Calculated properties

Q: What does DFT (r2SCAN) give for cubic Ag₂AlF₆Na (Fm3̄m, cubic) (at 3 gigapascals)?
A: The calculated minimum direct band gap is 3.128 eV.